Simulation summary

Formula  System  Method  Result
transition state for conversion of SiCl(CH3)(OH)2 and H2O into SiCl(OH)3 and CH4 by homogeneous vapor-phase protonolysis  on the S = 0 spin surface  ωB97X-D3(BJ)  Si-C distance (breaking bond) 2.12 Å; Si-C Mayer bond order (breaking bond) 0.66; H-O distance (breaking bond) 1.30 Å; H-O Mayer bond order (breaking bond) 0.35; Si-O distance (forming bond) 1.80 Å; Si-O Mayer bond order (forming bond) 0.88
second transition state in the aqueous cleavage of the Si-C bond of Si(OH)F2-CH2SiH3 (a cluster model of SiC or SiCO) by H3PO4  3 further explicit waters, etchant at 1 mol/L, associative path; at this point: Si-C breaks and 2 H transfers  B3LYP-D4/C-PCM  Si-C distance (bond to the leaving group) 1.982 Å; magnitude of the imaginary frequency 1233 cm-1
the first transition state in the aqueous cleavage of the Si-C bond of SiF3-C2H5 (a cluster model of a low-k film, as made or after a plasma) by HF  3 further explicit waters, etchant at 1 mol/L, associative path; at this point: Si-F forms and H transfer  B3LYP-D4/C-PCM  Si-C distance (bond to the leaving group) 1.842 Å; magnitude of the imaginary frequency 216 cm-1; Si-F distance (forming bond) 2.320 Å; angle between the forming bond and the bond to the leaving group 85 degrees
the product complex of the gas-phase reaction Ru(dmpd)2 + Si(NH2)4 → Ru(dmpd)(NH2) + Si(NH2)3(CH(C(CH2)(CH3))2)  singlet; second reactant: a molecular model of an amino group; surface modeled: silicon nitride; dmpd: 2,4-dimethylpentadienyl  ωB97X-D3(BJ)  Si-C distance (bond that the reaction forms) 1.89 Å; Si-C Mayer bond order (bond that the reaction forms) 0.98
second transition state in the aqueous cleavage of the Si-C bond of Si(OH)3-CH2F (a cluster model of a low-k film, as made or after a plasma) by water  3 further explicit waters, in pure water, associative path; at this point: Si-C breaks and 2 H transfers  B3LYP-D4/C-PCM  Si-C distance (bond to the leaving group) 2.768 Å; magnitude of the imaginary frequency 349 cm-1
second transition state in the aqueous cleavage of the Si-C bond of SiF3-C6H5 (a cluster model of a low-k film, as made or after a plasma) by acid hydrolysis with H3O⁺  3 further explicit waters, etchant at 1 mol/L, associative path; at this point: Si-C breaks and 2 H transfers  B3LYP-D4/C-PCM  Si-C distance (bond to the leaving group) 1.948 Å; magnitude of the imaginary frequency 755 cm-1
reactant complex of the gas-phase reaction Ru(cyclo[CHCHCHCHN])(EtCp) + SiF(OSiH3)3 → Ru(cyclo[CHCHCHCHN])F + Si(OSiH3)3(cyclo[C(CH2CH3)CHCHCHCH])  singlet; second reactant: a molecular model of a fluoride; surface modeled: silica  ωB97X-D3(BJ)  Si-C distance (bond that the reaction forms) 5.48 Å; Si-C Mayer bond order (bond that the reaction forms) 0.00
second TS of Si-C bond breaking in the low-k organosilicate model cluster Si(OH)3-CH3 by HF2⁻ in aqueous solution  6 further explicit waters, etchant at 1 mol/L, associative path; at this point: Si-C breaks and H transfer  B3LYP-D4/C-PCM  Si-C distance (bond to the leaving group) 2.173 Å; magnitude of the imaginary frequency 1107 cm-1
the second transition state in the aqueous cleavage of the Si-C bond of Si(OH)2-CH2 in the ring Si(OH)2CH2(SiH2CH2) (a cluster model of SiC or SiCO) by OH⁻  3 further explicit waters, etchant at 1 mol/L, associative path; at this point: Si-C breaks and H transfer  B3LYP-D4/C-PCM  Si-C distance (bond to the leaving group) 2.567 Å; magnitude of the imaginary frequency 224 cm-1
intermediate in the aqueous oxidation of the Si-C bond of Si(OH)2F-CH2SiH3 (a cluster model of SiC or SiCO) by H2SO5  3 further explicit waters, etchant at 1 mol/L, its parts already together, multistep oxidation; at this point: adduct  B3LYP-D4/C-PCM  Si-C distance (bond to the leaving group) 1.872 Å
intermediate in the aqueous cleavage of the Si-C bond of Si(OH)2F-CH3 (a cluster model of a low-k organosilicate) by water (helped by ethylenediamine)  3 further explicit waters, etchant at 1 mol/L, associative path; at this point: adduct  B3LYP-D4/C-PCM  Si-C distance (bond to the leaving group) 1.881 Å
reaction of SiHI2CH3 with HI to form SiHI3 and CH4 in the gas phase  -  ωB97X-D3(BJ)  Si-C distance (reacting bond in the first reactant) 1.85 Å; Si-C Mayer bond order (reacting bond in the first reactant) 1.16; Hirshfeld charge on the Si in the first reactant 0.27 e; H-I distance (reacting bond in the second reactant) 1.61 Å; H-I Mayer bond order (reacting bond in the second reactant) 0.99
second intermediate in the aqueous cleavage of the Si-C bond of SiF3-CH=CH2 (a cluster model of a low-k film, as made or after a plasma) by F⁻  3 further explicit waters, etchant at 1 mol/L, associative path; at this point: adduct  B3LYP-D4/C-PCM  Si-C distance (bond to the leaving group) 1.894 Å; Si-O distance (new bond) 2.015 Å; angle between the new bond and the bond to the leaving group 179 degrees
first transition state in the aqueous oxidation of the Si-C bond of Si(OSiH3)2(OH)-CH3 (a cluster model of a low-k organosilicate) by HO2⁻  3 further explicit waters, etchant at 1 mol/L, multistep oxidation; at this point: Si-O forms  B3LYP-D4/C-PCM  Si-C distance (bond to the leaving group) 1.851 Å; magnitude of the imaginary frequency 111 cm-1; Si-O distance (forming bond) 2.449 Å; angle between the forming bond and the bond to the leaving group 81 degrees
reaction of SiH(CH3)2(OCH3) with CH3OH to form SiH(CH3)(OCH3)2 and CH4 in the gas phase  -  ωB97X-D3(BJ)  Si-C distance (reacting bond in the first reactant) 1.87 Å; Si-C Mayer bond order (reacting bond in the first reactant) 1.11; Hirshfeld charge on the Si in the first reactant 0.41 e; H-O distance (reacting bond in the second reactant) 0.96 Å; H-O Mayer bond order (reacting bond in the second reactant) 0.98